Relaxed structures from a DFT study of the Ga vacancy at the perfect basal screw dislocation in GaN (P63mc)

They can include metastable forms and reference structures, such as a clean host or a free molecule. Learned potentials proposed many of the starting structures, and made any amorphous part.

The defect in the dipole's cell (Ga287N288, charge +1), relaxed in r2SCAN:
575
Lattice="16.6421 -15.5336 1.5917 16.5744 15.5336 -1.592 0 0 12.7345" pbc="T T T"
Ga 10.371 8.064 -0.582
Ga 21.435 8.088 -0.581
N 12.212 7.443 -0.454
N 21.438 10.039 -0.526
Ga 12.218 5.493 -0.415
Ga 17.73 5.516 -0.382
N 17.736 7.462 -0.444
Ga 15.896 8.093 -0.406
N 15.901 10.043 -0.381
Ga 12.218 10.662 -0.432
Ga 17.741 10.683 -0.401
N 15.898 4.868 -0.344
N 17.738 12.633 -0.31
Ga 15.902 13.267 -0.257
N 12.199 2.264 -0.203
N 17.714 2.278 -0.228
Ga 15.879 2.92 -0.195
Ga 17.737 0.334 0.036
N 15.918 -0.316 0.092
Ga 12.232 0.319 0.162
N 3.865 2.279 0.224
Ga 29.749 2.918 0.217
N 17.761 -2.897 0.311
Ga 15.919 -2.266 0.278
N 12.239 -2.917 0.371
Ga 21.485 -2.257 0.43
N 10.425 -0.322 0.363
N 26.013 2.239 0.355
Ga 10.407 -2.267 0.512
N 10.397 -5.501 0.621
Ga 7.607 2.906 0.573
N 7.609 4.857 0.635
Ga 26.044 5.495 0.569
Ga 23.311 -4.834 0.765
N 23.312 -2.867 0.84
Ga 24.207 2.899 0.777
N 24.208 4.844 0.823
Ga 24.198 8.088 0.805
Ga 6.7 -4.846 0.897
N 6.69 -2.893 0.943
N 27.025 -5.525 1.024
Ga 9.439 5.485 0.984
N 9.429 7.44 0.995
N 20.497 7.474 1.027
Ga 20.487 5.535 1.092
Ga 13.136 8.084 1.145
Ga 18.658 8.103 1.141
Ga 20.506 10.68 1.086
Ga 4.857 -2.269 1.166
Ga 27.038 -2.283 1.213
N 9.389 2.249 1.237
N 20.457 2.295 1.222
N 13.144 4.858 1.195
N 18.655 4.881 1.211
Ga 14.978 5.504 1.24
N 14.976 7.454 1.186
N 13.139 10.034 1.164
N 18.664 10.049 1.178
Ga 14.979 10.676 1.217
N 28.87 -2.923 1.285
Ga 6.645 0.354 1.318
Ga 18.625 2.936 1.341
N 14.978 12.627 1.322
Ga 18.664 13.269 1.288
N 4.843 -0.318 1.399
N 14.966 2.271 1.415
Ga 13.13 2.91 1.377
N 27.07 -0.337 1.46
N 32.551 -0.318 1.516
Ga 1.162 0.332 1.51
Ga 28.878 0.321 1.523
N 18.671 -0.31 1.647
Ga 20.464 0.369 1.591
N 15.009 -13.258 1.748
Ga 15.002 0.324 1.675
Ga 18.687 -12.606 1.772
N 13.178 -0.32 1.764
N 28.82 2.27 1.799
N 18.697 -10.654 1.925
Ga 15.01 -10.025 1.923
N 15.005 -2.904 1.888
Ga 13.165 -2.27 1.933
Ga 18.69 -2.26 1.89
Ga 9.439 0.318 1.944
Ga 4.796 2.93 1.855
Ga 26.986 2.915 1.935
N 13.173 -10.669 1.974
Ga 20.532 -10.013 2.017
N 15.002 -8.076 1.989
Ga 13.161 -7.445 2.043
Ga 18.69 -7.43 2.019
N 18.696 -5.476 2.002
Ga 15.001 -4.855 1.981
N 20.536 -2.88 2.025
N 6.59 2.246 2.039
N 20.53 -8.062 2.118
N 13.166 -5.497 2.054
Ga 20.533 -4.84 2.093
N 9.459 -2.903 2.142
N 26.989 4.861 2.124
N 9.461 -8.088 2.193
Ga 9.467 -4.853 2.224
Ga 6.658 5.49 2.218
Ga 24.235 -7.449 2.353
N 24.245 -5.488 2.368
N 23.197 2.332 2.429
Ga 23.273 5.511 2.436
N 23.266 7.459 2.413
N 7.631 -5.493 2.463
Ga 7.638 -2.255 2.526
Ga 24.297 -2.28 2.506
Ga 26.099 -4.889 2.607
N 10.383 4.851 2.61
Ga 10.37 8.069 2.602
Ga 21.43 8.1 2.607
N 21.421 4.909 2.675
N 12.209 7.446 2.728
N 17.737 7.462 2.741
N 21.435 10.048 2.659
N 26.114 -2.958 2.758
N 3.924 -2.901 2.756
N 7.688 -0.312 2.752
Ga 10.371 2.905 2.826
Ga 21.379 2.982 2.767
N 15.9 4.867 2.841
Ga 12.216 5.495 2.765
Ga 17.734 5.514 2.806
Ga 15.898 8.093 2.777
N 15.903 10.043 2.801
Ga 12.216 10.668 2.753
Ga 17.742 10.684 2.783
Ga 29.785 -2.273 2.905
N 24.509 -0.478 2.941
N 17.74 12.633 2.873
Ga 15.906 13.268 2.924
Ga 3.908 0.343 3.041
N 12.197 2.262 2.975
N 17.723 2.279 2.963
Ga 15.887 2.917 2.99
N 2.087 -0.314 3.072
N 29.796 -0.323 3.102
Ga 26.153 0.342 3.109
Ga 31.626 0.327 3.123
Ga 23.064 0.542 3.062
Ga 17.776 0.336 3.24
N 17.763 -13.255 3.34
N 15.943 -0.311 3.284
N 21.394 -0.299 3.255
Ga 12.23 0.317 3.335
Ga 15.933 -12.613 3.352
N 3.863 2.279 3.407
Ga 29.754 2.921 3.395
N 15.935 -10.664 3.503
Ga 17.77 -10.019 3.52
N 12.239 -2.916 3.548
N 17.77 -2.889 3.496
Ga 15.926 -2.263 3.462
N 10.423 -0.322 3.541
N 26.045 2.281 3.533
N 21.46 -10.652 3.609
Ga 12.248 -10.027 3.585
N 12.235 -8.079 3.641
N 17.766 -8.069 3.6
Ga 15.925 -7.438 3.58
N 15.93 -5.487 3.575
Ga 12.237 -4.861 3.648
Ga 17.766 -4.844 3.582
Ga 21.467 -2.25 3.625
Ga 21.456 -7.438 3.728
N 21.461 -5.479 3.711
Ga 10.407 -2.267 3.693
Ga 26.059 5.52 3.746
Ga 10.396 -7.439 3.77
N 10.399 -5.491 3.802
Ga 7.606 2.906 3.756
N 7.608 4.858 3.819
N 23.295 -8.086 3.917
Ga 23.298 -4.871 3.945
N 23.28 -2.907 4.045
Ga 24.227 2.952 3.974
N 24.23 4.899 3.994
Ga 24.201 8.091 3.995
Ga 6.7 -4.846 4.082
N 6.69 -2.892 4.127
N 27.019 -5.511 4.215
Ga 9.441 5.481 4.168
N 9.432 7.436 4.177
N 20.499 7.469 4.214
Ga 4.857 -2.269 4.349
Ga 20.496 5.525 4.286
Ga 13.136 8.084 4.326
Ga 18.661 8.101 4.326
N 13.143 10.035 4.342
Ga 20.507 10.683 4.272
Ga 27.021 -2.268 4.386
N 9.39 2.25 4.42
N 20.47 2.28 4.409
N 13.139 4.861 4.377
N 18.661 4.876 4.398
Ga 14.974 5.505 4.42
N 14.975 7.455 4.368
N 18.666 10.049 4.362
Ga 14.984 10.676 4.399
N 28.853 -2.913 4.478
Ga 6.644 0.353 4.5
Ga 18.646 2.926 4.532
N 14.985 12.625 4.503
Ga 18.666 13.27 4.471
N 4.842 -0.318 4.581
N 14.954 2.272 4.592
Ga 13.122 2.913 4.556
N 27.075 -0.319 4.693
N 32.553 -0.316 4.691
Ga 1.164 0.332 4.69
Ga 28.907 0.328 4.72
Ga 14.974 0.324 4.84
N 15.011 -13.259 4.931
N 13.159 -0.323 4.938
N 18.728 -0.297 4.874
Ga 20.585 0.366 4.894
Ga 18.683 -12.608 4.953
N 28.835 2.274 4.988
Ga 4.795 2.93 5.039
N 18.693 -10.658 5.107
Ga 15.012 -10.025 5.105
N 14.997 -2.91 5.062
Ga 13.16 -2.271 5.113
Ga 18.687 -2.251 5.083
Ga 9.44 0.317 5.126
Ga 27.009 2.941 5.1
N 13.175 -10.667 5.158
Ga 20.528 -10.023 5.198
N 15.003 -8.077 5.17
Ga 13.162 -7.442 5.226
Ga 18.687 -7.435 5.2
N 13.163 -5.495 5.236
N 18.693 -5.482 5.183
Ga 14.999 -4.858 5.161
N 20.527 -2.871 5.221
N 6.59 2.246 5.222
N 20.524 -8.075 5.298
Ga 20.526 -4.839 5.281
N 9.46 -2.902 5.325
N 26.993 4.873 5.31
N 9.47 -8.069 5.375
Ga 9.468 -4.852 5.409
Ga 6.659 5.488 5.404
Ga 24.237 -7.469 5.533
N 24.246 -5.508 5.546
N 23.262 2.299 5.512
N 7.632 -5.489 5.65
Ga 23.282 5.489 5.624
N 23.27 7.447 5.603
Ga 24.212 -2.375 5.679
Ga 7.638 -2.255 5.71
Ga 26.084 -4.882 5.79
N 10.383 4.85 5.795
Ga 10.369 8.071 5.781
Ga 21.435 8.094 5.792
N 21.437 10.045 5.843
N 3.925 -2.9 5.941
N 26.067 -2.901 5.947
N 7.687 -0.312 5.934
Ga 21.479 2.915 5.914
N 21.434 4.878 5.86
Ga 12.215 5.497 5.949
N 12.208 7.449 5.911
N 17.735 7.463 5.923
Ga 12.226 10.661 5.934
Ga 10.37 2.904 6.01
N 15.893 4.87 6.022
Ga 17.728 5.516 5.982
Ga 15.897 8.093 5.96
N 15.904 10.042 5.984
Ga 17.744 10.682 5.967
Ga 29.797 -2.27 6.086
N 17.694 2.278 6.135
N 17.744 12.631 6.056
Ga 15.912 13.268 6.109
Ga 3.91 0.343 6.224
N 12.196 2.262 6.159
Ga 15.866 2.923 6.167
N 2.089 -0.314 6.254
N 29.827 -0.321 6.288
Ga 31.65 0.329 6.306
Ga 26.328 0.401 6.329
N 15.879 -0.323 6.447
Ga 17.682 0.335 6.376
N 17.763 -13.255 6.524
Ga 15.934 -12.612 6.535
Ga 12.228 0.316 6.519
Ga 15.907 -2.272 6.64
N 21.499 -0.294 6.647
N 3.864 2.279 6.591
Ga 29.761 2.925 6.586
N 15.934 -10.664 6.687
Ga 17.77 -10.022 6.703
N 12.239 -2.916 6.732
N 17.745 -2.913 6.665
N 10.421 -0.323 6.725
N 26.084 2.276 6.714
N 21.459 -10.651 6.795
Ga 12.255 -10.022 6.771
N 12.239 -8.076 6.826
N 17.764 -8.072 6.783
Ga 15.922 -7.442 6.764
N 15.92 -5.494 6.758
Ga 12.237 -4.862 6.834
Ga 17.755 -4.861 6.76
Ga 21.43 -2.246 6.838
N 24.668 -0.555 6.818
Ga 21.445 -7.462 6.909
N 21.438 -5.513 6.891
Ga 10.406 -2.267 6.877
Ga 7.607 2.906 6.941
Ga 26.05 5.495 6.938
Ga 10.397 -7.441 6.959
N 10.399 -5.492 6.99
Ga 24.214 2.858 7.032
N 7.609 4.858 7.004
N 23.294 -8.086 7.104
Ga 23.27 -4.936 7.115
N 23.229 -2.995 7.189
N 24.229 4.828 7.187
Ga 24.201 8.085 7.179
Ga 6.7 -4.846 7.267
N 6.69 -2.892 7.312
N 27.02 -5.501 7.386
Ga 9.441 5.484 7.35
Ga 20.495 5.509 7.447
N 9.431 7.441 7.357
N 20.499 7.457 7.395
Ga 4.857 -2.269 7.534
Ga 13.136 8.082 7.511
Ga 18.662 8.096 7.508
N 13.145 10.031 7.526
N 18.667 10.045 7.546
Ga 20.507 10.68 7.455
Ga 27.063 -2.271 7.583
N 9.39 2.249 7.605
N 20.417 2.267 7.572
N 13.138 4.86 7.56
N 18.65 4.885 7.577
Ga 14.972 5.506 7.605
N 14.975 7.455 7.552
Ga 14.986 10.673 7.582
N 28.874 -2.924 7.655
Ga 6.645 0.353 7.684
Ga 13.12 2.912 7.742
Ga 18.605 2.947 7.695
N 14.993 12.622 7.686
Ga 18.667 13.269 7.657
N 4.842 -0.318 7.765
N 14.953 2.27 7.779
N 27.183 -0.329 7.887
N 32.565 -0.317 7.878
Ga 1.172 0.333 7.875
Ga 20.224 0.339 7.941
Ga 28.974 0.335 7.925
N 18.505 -0.355 8.024
Ga 14.968 0.322 8.032
N 15.017 -13.257 8.119
Ga 18.683 -12.608 8.137
N 24.456 -0.511 8.075
N 13.154 -0.324 8.127
N 28.841 2.277 8.18
Ga 4.796 2.93 8.223
N 13.176 -10.665 8.345
N 18.692 -10.658 8.292
Ga 15.014 -10.026 8.292
Ga 14.997 -4.86 8.348
N 14.994 -2.911 8.251
Ga 13.156 -2.273 8.3
Ga 18.639 -2.301 8.265
Ga 9.44 0.317 8.311
Ga 22.68 0.384 8.26
Ga 27.004 2.925 8.308
Ga 20.528 -10.023 8.388
N 15.003 -8.078 8.357
Ga 13.162 -7.444 8.413
Ga 18.681 -7.442 8.387
N 13.162 -5.497 8.423
N 18.676 -5.493 8.371
N 20.483 -2.92 8.402
N 6.59 2.245 8.406
N 20.522 -8.075 8.491
Ga 20.512 -4.866 8.464
N 9.46 -2.904 8.511
N 26.99 4.852 8.503
N 9.466 -8.088 8.561
Ga 9.468 -4.855 8.595
Ga 6.66 5.49 8.589
Ga 24.235 -7.462 8.725
N 24.241 -5.492 8.738
N 23.189 2.195 8.671
N 7.632 -5.494 8.835
Ga 24.213 -2.51 8.786
Ga 23.281 5.47 8.792
N 23.269 7.428 8.783
Ga 7.639 -2.255 8.894
Ga 26.096 -4.893 8.975
N 10.382 4.852 8.978
N 21.428 4.864 9.035
Ga 10.37 8.068 8.967
Ga 21.435 8.088 8.97
N 21.438 10.039 9.025
N 3.926 -2.902 9.126
N 26.074 -2.909 9.11
N 7.688 -0.312 9.118
Ga 21.366 2.932 9.101
Ga 12.215 5.495 9.134
N 12.21 7.446 9.096
N 17.735 7.463 9.107
Ga 15.896 8.093 9.145
Ga 12.224 10.66 9.118
Ga 10.37 2.905 9.195
N 15.893 4.869 9.206
Ga 17.726 5.519 9.168
N 15.904 10.041 9.17
Ga 17.744 10.681 9.15
N 17.744 12.63 9.241
Ga 29.808 -2.274 9.275
N 12.197 2.263 9.346
N 17.698 2.276 9.322
Ga 15.911 13.266 9.295
N 2.091 -0.315 9.441
Ga 3.912 0.343 9.41
Ga 15.866 2.922 9.354
N 21.393 -0.323 9.535
N 29.859 -0.329 9.486
Ga 26.231 0.337 9.464
Ga 31.668 0.33 9.499
Ga 17.668 0.336 9.61
N 17.767 -13.254 9.71
Ga 15.938 -12.611 9.723
N 15.869 -0.323 9.654
Ga 12.227 0.317 9.708
Ga 15.9 -2.272 9.834
N 3.866 2.279 9.776
Ga 29.762 2.925 9.778
N 15.935 -10.663 9.873
Ga 17.771 -10.022 9.891
N 15.918 -5.494 9.946
N 12.238 -2.919 9.92
N 17.738 -2.911 9.873
N 10.422 -0.323 9.911
N 26.009 2.223 9.883
N 21.461 -10.652 9.98
Ga 12.252 -10.029 9.959
N 12.234 -8.083 10.011
N 17.763 -8.072 9.974
Ga 15.921 -7.442 9.951
Ga 12.235 -4.866 10.02
Ga 17.752 -4.861 9.954
Ga 21.438 -2.256 9.972
Ga 10.391 -7.453 10.145
Ga 21.456 -7.447 10.096
N 21.458 -5.49 10.077
Ga 10.406 -2.267 10.062
Ga 7.607 2.906 10.125
Ga 26.03 5.471 10.121
N 10.397 -5.502 10.175
N 7.609 4.857 10.188
N 23.297 -8.086 10.29
Ga 23.287 -4.877 10.323
Ga 24.162 2.799 10.261
N 23.269 -2.889 10.371
N 24.198 4.774 10.356
Ga 24.197 8.082 10.359
Ga 6.7 -4.848 10.45
N 6.691 -2.893 10.496
Ga 9.44 5.485 10.535
N 9.43 7.441 10.542
N 27.023 -5.511 10.567
Ga 20.49 5.519 10.631
N 20.498 7.461 10.574
Ga 20.508 10.678 10.638
Ga 4.858 -2.27 10.718
N 13.14 4.859 10.745
N 14.975 7.454 10.736
Ga 13.136 8.082 10.696
Ga 18.66 8.099 10.692
N 13.142 10.031 10.711
N 18.666 10.046 10.73
N 28.873 -2.927 10.829
Ga 27.048 -2.279 10.773
N 9.391 2.25 10.789
N 20.45 2.288 10.758
N 18.653 4.879 10.758
Ga 14.974 5.505 10.791
Ga 14.981 10.675 10.766
Ga 18.666 13.268 10.841
Ga 6.646 0.353 10.869
Ga 13.122 2.912 10.928
Ga 18.616 2.935 10.881
N 14.984 12.624 10.869
N 4.843 -0.319 10.951
N 27.128 -0.344 11.002
N 14.955 2.272 10.967
N 32.567 -0.319 11.073
Ga 1.173 0.333 11.064
Ga 28.925 0.324 11.082
Ga 20.452 0.36 11.081
N 18.654 -0.314 11.186
Ga 14.967 0.325 11.232
N 15.02 -13.256 11.305
Ga 18.687 -12.606 11.323
N 13.154 -0.324 11.317
N 14.993 -2.911 11.444
Ga 18.677 -2.266 11.442
N 28.814 2.27 11.352
Ga 4.797 2.931 11.407
N 13.177 -10.667 11.532
N 18.696 -10.655 11.477
Ga 15.014 -10.025 11.478
N 15.002 -8.077 11.543
Ga 14.996 -4.86 11.535
Ga 13.155 -2.273 11.487
Ga 9.443 0.318 11.497
Ga 26.968 2.895 11.5
Ga 20.532 -10.016 11.572
Ga 13.159 -7.447 11.598
Ga 18.689 -7.435 11.571
N 13.161 -5.5 11.608
N 18.691 -5.483 11.555
Ga 20.526 -4.845 11.647
N 20.523 -2.886 11.577
N 6.591 2.245 11.59
N 9.455 -8.107 11.746
N 20.529 -8.066 11.675
N 9.46 -2.905 11.695
N 26.976 4.839 11.679
Ga 9.467 -4.855 11.777
Ga 6.66 5.493 11.771
Ga 24.235 -7.45 11.908
N 24.245 -5.486 11.92
N 24.535 -0.432 11.895
N 7.631 -5.498 12.016
Ga 24.305 -2.291 12.01
N 23.174 2.324 11.966
Ga 23.273 5.468 11.975
N 23.27 7.427 11.962
Ga 7.639 -2.255 12.078
Ga 26.101 -4.889 12.161
N 10.383 4.852 12.163
N 21.413 4.898 12.224
N 26.119 -2.958 12.305
N 3.925 -2.903 12.309
N 7.69 -0.312 12.303
Ga 23.044 0.468 12.273
Ga 21.357 2.974 12.309
Ga 10.372 2.906 12.38
Ga 29.793 -2.275 12.455
N 2.091 -0.316 12.628
Ga 3.911 0.343 12.594
Ga 26.118 0.294 12.629
N 29.817 -0.326 12.658
Ga 31.638 0.327 12.678
N 21.398 -0.301 12.754
N 17.768 -13.254 12.894
Ga 15.939 -12.611 12.909
N 15.938 -10.662 13.057
Ga 12.24 -10.035 13.139
Ga 17.773 -10.018 13.074
Ga 15.925 -7.438 13.134
N 15.927 -5.488 13.128
Ga 17.762 -4.849 13.134
N 21.462 -10.65 13.163
N 12.23 -8.086 13.194
N 17.767 -8.068 13.155
Ga 12.235 -4.864 13.203
Ga 10.389 -7.452 13.322
Ga 21.463 -7.43 13.279
N 21.474 -5.471 13.259
N 23.298 -8.084 13.472
